First-principles data

Formula & Symmetry & Method & r2SCAN electron-phonon coupling strength \\
\hline
Sc6CdGaC2 & Fm-3m & linear response in r²SCAN & 0.37 \\
tetragonal AlPa$_{2}$C$_{2}$ & I4/mmm & linear response in r²SCAN & 0.26 \\